Task: estimate the r2SCAN ΔSCF on r2SCAN+rVV10 geometries result for a C atom (in C5H7O2; bonded to O and 2 C; one of 2 alike) of reacted acetylacetone (enol) (split into C5H7O2 (on Hf) and H (on O)) on bare monoclinic HfO2(-111) (coverage 0.76 per nm²) (remark: not checked against measurements; other products may be lower; less sure, as electrons probably drifted into a level that the hole pulls down).
Answer: C 1s binding energy shift referenced to the C bonded to O and 2 C in gas-phase Hacac, C-O bond length 1.25 Å, C-C bond lengths 1.43 to 1.50 Å -0.54 eV and final-state (screening) part of the C 1s shift (relative to C bonded to O and 2 C in gaseous Hacac, C-O 1.25 Å, C-C 1.43 to 1.50 Å) -1.38 eV